Q: What does RPBE give for Ru(0001) covered with two pseudomorphic monolayers of Mo (remark: the added element's arrangement is assumed)?
A: The work function φ is 4.79 eV.

Q: What does r2SCAN give for the Σ43 (335)[1-10] symmetric tilt grain boundary in fcc Cu (pulled perpendicular to the grain boundary at 0 K, cross-sectional lattice fixed, 44 sites, minimum width 2.5 Å, boundaries spaced 12 Å, plane waves to 450 eV, strain counted from the clean bicrystal) (remark: the cell's two boundaries interact)?
A: The most-elongated Cu-Cu bond distance at the stress peak is 3.82 angstrom, the radius of the largest void, to the nearest nucleus, at the highest stress is 2.2 angstrom and the maximum transverse slip between neighbouring atoms at the ideal strength point is 0.6 angstrom.

Q: What does r2SCAN give for an O atom (bonded to 2 In and 1 Ga; 3.11 Å from the defect) at interstitial H (charge -1; as a hydroxyl; nearest metals Ga at 2.3 Å, Ga at 2.3 Å, Zn at 2.8 Å, Zn at 3.0 Å and In at 3.0 Å) in amorphous mixed oxide of indium, gallium and zinc in the atomic proportions 1:2:1 (remark: not checked against measurements; a learned potential made the glass; metals trap two of the electrons, and in HSE06 such forms are almost never as stable as charge +1; includes a lasting rearrangement of the glass; without the cell's charged background, about 0.2 eV higher per unit of positive charge; with the core hole its sign may differ)?
A: The initial-state chemical shift of the O 1s binding energy from its mean in the defect-free film is -0.86 eV and the initial-state O 1s core-level shift (CLS) from the same atom's binding energy in the pristine structure is -0.65 eV.

Task: estimate the r2SCAN result for interstitial Ar diffusion in Al (aluminum) [Fm-3m, No. 225] (kick-out geometry at rest (Ar replaces Al, which is ejected), at the highest saddle point of 3D diffusion, 7 nearest-neighbour Al, Al host atoms relaxed off their sites).
Answer: q_Bader(Ar) -0.46 e and QTAIM atomic basin volume of Ar 17.4 Å^3

Task: estimate the ωB97M-V/SMD//B3LYP-D4 result for the first intermediate in the aqueous cleavage of the Si-Si bond of SiF-Si across the dimer of a nine-atom cage cut from Si(100) and capped with H (a cluster model of silicon) by water (3 further explicit waters, in pure water, associative path; at this point: adduct).
Answer: WBI of the Si–Si bond to the leaving group 0.90, partial charge on the central Si from IAO population analysis 0.79 e, intrinsic atomic orbital (IAO) charge of the departing silicon 0.00 e and Wiberg bond index of the newly formed Si–O bond 0.64

Task: estimate the CCSD(T)//ωB97X-D3(BJ) result for the gas-phase ion-pair formation e⁻ + AuMe(PF3) → AuMe⁺ + PF3⁻ + e⁻ (remark: not checked against measurements).
Answer: thermodynamic threshold (T = 0 K) 11.35 eV

Q: What does r2SCAN give for a Zn atom (bonded to 4 O; 2.47 Å from the defect) at an O vacancy (charge +2; the missing O was bonded to 1 Ga and 2 Zn; nearest metals Zn at 1.8 Å, Ga at 2.4 Å, Zn at 2.5 Å, Zn at 2.7 Å and Ga at 2.8 Å) in amorphous mixed oxide of indium, gallium and zinc in the atomic proportions 1:3:6 (remark: not checked against measurements; a learned potential made the glass; includes a lasting rearrangement of the glass; without the cell's charged background, about 0.2 eV higher per unit of positive charge; with the core hole its sign may differ)?
A: The initial-state chemical shift of the Zn 1s binding energy from its mean in the defect-free film is 0.31 eV and the initial-state Zn 1s core-level shift (CLS) from the same atom's binding energy in the pristine structure is 0.32 eV.

Q: What does r2SCAN+rVV10 give for single Ca atom on freestanding 1T-HfSe2 monolayer with one Se vacancy in the top Se layer (where the adatom comes to rest after approaching the upper face)?
A: The net atomic charge of Ca from Bader analysis is 1.36 e, the minimum Ca–Se distance is 2.85 angstrom and the minimum Ca–Hf distance is 3.45 angstrom.

Task: estimate the rev-vdW-DF2 result for an ordered monolayer of the phosphonic acid C12H27O3P (R-PO(OH)2 → RPO3* + H2, R = dodecyl) on clean Ir(111) single-crystal surface (coverage 5.24 molecules nm⁻², 1 per surface cell) (remark: this kind of calculation missed its lab check).
Answer: SAM thickness (uncoated surface's top atom to molecules' top atom, H atoms excluded) 16.6 angstrom

Q: What does HSE06 give for the Nb_{Si} defect in beta-silicon nitride [P63/m, No. 176] (remark: less sure for a partly filled d or f shell; a charge may not be stable; the host's gap may be too narrow; this method missed its lab check)?
A: The (-/2-) defect level above the top of the valence band is 5.14 eV, the (-/2-) defect level below the bottom of the conduction band is 0.62 eV, the (2-/3-) defect level above the top of the valence band is 5.18 eV and the (2-/3-) defect level below the bottom of the conduction band is 0.58 eV.

Q: What does PBE0-D3(BJ)//ωB97X-D3(BJ) give for gaseous Rh(CH3C(O)O)F5 (remark: the doublet is spin-contaminated, so the true gap may be twice this)?
A: The doublet-minus-quartet energy is 11.5 kJ/mol.

Task: estimate the HISS result for a substitutional nitrogen impurity (N_O) in an amorphous oxide of Ga and Zn in the atomic ratio 2:1 (site-averaged) (remark: a learned potential made the glass; not checked against measurements, and a related check on crystals missed).
Answer: (+/-) defect level below the bottom of the conduction band 1.88 eV and (+/-) defect level above the top of the valence band 2.15 eV

Task: estimate the rev-vdW-DF2 result for an ordered monolayer of the phosphonic acid C11H23O3P (R-PO(OH)2 → RPO3H* + ½ H2, R = undec-10-enyl) on clean TiN(100) surface (coverage 4.48 molecules nm⁻², 2 per surface cell) (remark: not checked against measurements).
Answer: per-molecule reaction energy ΔE_r (from the uncoated surface and gaseous reactant, ΔE_r < 0 favorable) -3.79 eV, monolayer formation energy per unit area from the uncoated surface and the gas (negative if favourable) -17.0 eV/nm² and work function of the unfunctionalized surface 3.19 eV

Q: What does r2SCAN+rVV10 give for a single WSe2 sheet on a polar monolayer In2S3 substrate of the α-In2Se3 structure type (2×2 WSe2 on the octahedral side of a √3×√3 polar layer strained to match, 30° twist, P away from WSe2) (remark: not checked against measurements; rough, as the gap is nearly or fully closed)?
A: The ΔV (vacuum above minus vacuum below) is -1.396 V.

Task: estimate the r2SCAN result for an As dangling bond (backed by two Ga and one Al) with added F near the interface of Al2O3 on As-terminated GaAs(001) (1.0 Å into the GaAs from interface 2, the lower As-terminated (001) face of GaAs against Al2O3) (remark: one site in one model; one charge is only metastable; a lower structure may be missing; the passivant also bonds to other atoms; the passivant doesn't stay bonded at the defect; includes a wider rearrangement of the stack; the defect moves or rebonds away from this site; the same calculation in HSE06 missed its lab check).
Answer: thermodynamic charge transition level ε(0/-1) referenced to the GaAs valence band maximum -0.23 eV

Q: What does HSE06 give for Cl_O in amorphous In-Ga-Zn-O (In:Ga:Zn = 1:1:2) (O site originally coordinated by two Zn (1.94, 2.00 Å), In (2.12 Å) and Ga (2.14 Å), E_F at the CBM, referenced to ½Cl2 and ½O2) (remark: a learned potential made the glass; not checked against measurements; one site in one model; includes a lasting rearrangement of the glass)?
A: The E_f (q = +1) is 1.49 eV.